First-principles data

| compound | symmetry | experiment | functional | calculated fundamental gap including SOC [eV] |
|---|---|---|---|---|
| InGaP2 | P-4m2 | InGaP2 (phase not stated): band gap 1.83 eV (p-type) | dielectric-dependent hybrid r2SCAN | 1.93 |